- [Al(C<sub>9</sub>H<sub>6</sub>NO)(H<sub>2</sub>O)<sub>4</sub>]²⁺ in aqueous solution, octahedral, singlet, ligand bound by 1 phenolic O and 1 ring N; ligand, in any protonation state: 8-hydroxyquinolinate: B3LYP-D4/C-PCM with 12 explicit outer waters average Al–O_phenol distance 1.866 Å, ⟨r(Al–N_ring)⟩ 2.025 Å, mean Al–O(water) bond distance 1.914 Å, number of hydrogen bonds donated to outer-sphere water molecules 8, hydrogen-bond number N<sub>HB</sub> (donor: outer waters, acceptor: solute) 1